compound, space group, case, theory, remark, result
Si2N2O, Cmc21, "Al on Si's site, charge 0, spin 1/2, about C1 symmetry, nucleus: N with 3 Si at 1.71 to 1.73 Å, 2.77 Å from the atom with the most spin", PBEsol on HSE06 geometries, -, ¹⁴N isotropic hyperfine coupling constant 0.46 MHz; dipolar hyperfine coupling T of ¹⁴N (A∥ = A_iso + 2T) 2.50 MHz; C_Q(¹⁴N) -1.72 MHz; ∫(ρ↑ − ρ↓) dV over the atom's Voronoi cell 0.048 electrons
F at the Mo(110)/TaN(0001) coincidence interface with Ta-terminated WC-type TaN, -, "areal solute density 1/1.05 nm⁻², commensurate 15:14 surface cells, θ = 0.4°, ε(TaN) = 1.4%, -0.7%", r2SCAN, "this method missed its lab check; an idealized interface, with no sites tried inside the TaN; the host has moments that may be an artifact", "Rice-Wang embrittlement energy per solute atom, signed negative for embrittlers and positive for cohesion enhancers, solute ending up on the TaN fracture surface -4.38 eV; ΔW_sep/A, solute on the TaN fracture surface -0.67 J/m^2"
F-terminated Si0.5Ge0.5(100)-(2×1) surface with one F per dimer atom, -, "etch step (*Si)2(*SiF)GeF + F(g) → (*Si)2GeF2 + *SiF• (F• breaking the Ge-Si dimer bond, from the Ge side), initial bond lengths at one Ge site: Ge–F 1.74 Å, Ge–Si 2.40, 2.41, 2.46 Å, cell area 1.22 nm²", HSE06-D3(BJ)//r2SCAN+rVV10 with a ωB97M-V cluster correction, not checked against measurements; one random arrangement of the alloy, ΔE from the separated reactants to the product -3.03 eV
monoclinic HfO2, P21/c, "Cu on Hf's site, net spin 1 μB at charge 0 and 2 μB at charge -1, in a metastable form at charge -1", HSE06, the same atoms are lower as another defect, "generalized coordinate change ΔQ, charge states 0/-1 2.24 amu^½ Å; largest atom displacement on changing charge state, 0/-1 0.16 Å"
"SiO2 (amorphous, surface OH: 4.1 nm⁻²)", -, "band of the symmetric N-C stretch of CH3 bonded to N (mixed with the rock of CH3 bonded to N; 2 modes per cell) at the reacting site before the step O-H* + O-Hf(C5H5)(NMe2)2* → (O)2Hf(C5H5)(NMe2)* + HNMe2 (earlier: HfCp(NMe2)3 binds at O-H and loses NMe2 as HNMe2), 1.5 nm² surface cell", r2SCAN+rVV10, "not checked against measurements; one small patch, and a learned potential made the glass", IR intensity per cell from the dynamic dipole normal to the surface 30 km/mol
gas-phase reaction YCl2I → YCl2 + I, -, -, a collision-limit estimate on PBE0-D3(BJ), not checked against measurements, upper-limit estimate of log10(k_∞ / s⁻¹) at T = 200 °C -24.2; upper-limit estimate of log10(k_∞ / s⁻¹) at T = 300 °C -17.1; upper-limit estimate of log10(k_∞ / s⁻¹) at T = 400 °C -12.2
oxygen vacancy in amorphous In–Ga–Zn–O (In:Ga:Zn = 2:1:2), -, "N = 161 atoms, sample 4", r2SCAN, a learned potential made the glass; not checked against measurements; corrected for the glass's own relaxation, "long-range migration barrier from the lowest-energy site, charge state +2 1.45 eV"
amorphous Si3N4 with 4.3 NH2 and 4.3 NH per nm², -, "reaction N-H* + Hf(OiPr)4 → N-Hf(OiPr)3* + iPrOH (Hf(OiPr)4 = tetraisopropoxohafnium) at a full inhibitor layer of acetic acid (bound by AcOH + NH2* → C2H3O2* + NH3; 4.3 per nm²), less one molecule per cell,, 1.16 nm² cell, gas at 10 Pa", transition-state theory on optB88-vdW//r2SCAN+rVV10, not checked against measurements; crowded by its periodic images; its edge-sharing tetrahedra may be unusually reactive; one patch of a glass that a learned potential made; the slab has a lower form; with estimated vibrations, Arrhenius activation energy for reaction from the adsorbed state (250 °C) 1.12 eV; log10 of the rate constant from the adsorbed state in s⁻¹ at 250 °C 2.3
Ni substituting for one Ru atom 2.3 Å beneath the stepped Ru(10-15) surface, -, -, RPBE on rescaled rev-vdW-DF2 geometries, the same calculation in rev-vdW-DF2 missed its lab check on pure metals, "energy of substituting an atom from ferromagnetic solid nickel for ruthenium, with the removed atom going to solid ruthenium 0.29 eV; seg. energy (ref. like site at depth 3.9 Å, negative favors this site) -0.04 eV"
(NH2 + H)/Si(100)-(2×1) at one pair per dimer with all NH2 along the same edge of the row, -, "reaction N-H* + GaMe3 → N-GaMe2* + CH4 (first ligand exchange), cell area 1.18 nm²", transition-state theory on r2SCAN+rVV10, this method missed its lab check on barriers, log10 of the pseudo-first-order rate constant (s⁻¹) for reaction of a free site with the gas at 1 Torr and 100 °C -2.9; log10 of the pseudo-first-order rate constant (s⁻¹) for reaction of a free site with the gas at 1 Torr and 200 °C -2.2; log10 of the pseudo-first-order rate constant (s⁻¹) for reaction of a free site with the gas at 1 Torr and 300 °C -1.8; log10 of the pseudo-first-order rate constant (s⁻¹) for reaction of a free site with the gas at 1 Torr and 400 °C -1.5; common logarithm of the rate coefficient in s⁻¹ for reaction from the adsorbed state at T = 100 °C -1.5; common logarithm of the rate coefficient in s⁻¹ for reaction from the adsorbed state at T = 200 °C 1.8
cyclo[CCH2CCHCHCHCHCH] adsorbate on PtSi(011) with Si termination (axes b < a < c), -, -, rev-vdW-DF2, -, "minimum bond length from adsorbed-species carbon to surface silicon 1.86 Å; r_max(C–C), adsorbate-internal bonds 1.52 Å"
HfSi (hafnium silicide), "Pnma, no. 62", "(001) facet, outer planes as cut: Si/Hf/Hf/Si at depths of 0.0/0.1/1.4/1.5 Å, axes: 6.9 × 3.8 × 5.2 Å", RPBE//rev-vdW-DF2, not checked against measurements, specific surface energy 2.13 J/m^2